| formula | space group | case | method | remark | apparent carrier density from the size of the mean Hall coefficient at 295 K [×10²² cm⁻³] | Hall mobility at 295 K per nm of mean free path [cm²/(V s)] |
|---|---|---|---|---|---|---|
| LaMgRh | Pnma, No. 62 | structure optimized with r2SCAN, axes chosen so that c > a > b | PBEsol + Boltzmann transport with a constant mean free path | the same calculation in r2SCAN missed its lab check; so anisotropic that a polycrystal's value can lie far from the mean | 1.75 | 1.30 |